DFT-r2SCAN run on YInO3 (yttrium indium oxide) (P63cm, no. 185), Si substituting for In, 1 out of 6 finished: a = 6.226 Å, c-axis length = 12.18 Å, average distance from the dopant site to its 5 nearest neighbors = 1.771 Å, relative variation of the volume per atom = -2.746 %